| Formula | Space group | System | Method | Remark | Lowest zone-center optical phonon frequency (negative if imaginary) [cm^-1] |
|---|---|---|---|---|---|
| cubic perovskite PbSnO3 | - | at p = 6 GPa | PBEsol | - | -109.3 |
| CdI2-type MnI2 | - | at p = 8 GPa | rev-vdW-DF2 | not the ground state | 88.12 |
| ZrNCl | - | isolated sheet | r2SCAN | - | 120.9 |
| SnGeO4 | Cmmm, no. 65 | (001)-plane biaxial strain: +2% | rigid-ion Morse (force field) | - | 169.8 |
| BaSrTi2O6 | P4/mmm, no. 123 | uniaxial strain ε = +1.5% along [001] | rigid-ion Morse (force field) | - | 116.5 |
| soda niter (NaNO3) | - | at p = 4 GPa | LDA | - | -41.53 |
| Zn2SnGeO6 | R3, no. 146 | - | rigid-ion Morse (force field) | - | 133.8 |
| alpha-Co | - | (0001)-plane biaxial strain: -0.8% | PET-OMat-S (machine-learned potential) | - | 156.8 |
| Li2BaGa2 | I4/mmm | - | PBEsol | - | 81.94 |
| SiGe | Ama2 | -1% uniaxial strain along [010] | Tersoff (force field) | - | 125.7 |
| ZrTiO4 | I-4m2, no. 119 | (001)-plane biaxial strain: -1% | rigid-ion Morse (force field) | - | 217.9 |
| ThNi2Ge2 | I4/mmm, no. 139 | - | r2SCAN | - | 42.11 |
| WTe2 | - | isolated sheet, +1.6% in-plane biaxial strain | Stillinger-Weber (force field) | - | 111.3 |
| CuZn2CdO4 | Pm, no. 6 | - | SevenNet-0 (machine-learned potential) | - | 57.06 |
| Mg5HgO6 | C2/m | - | SevenNet-0 (machine-learned potential) | - | 89.45 |
| MgInAlO4 | R3m | +1% uniaxial strain along [1-100] | PBEsol | - | 117.3 |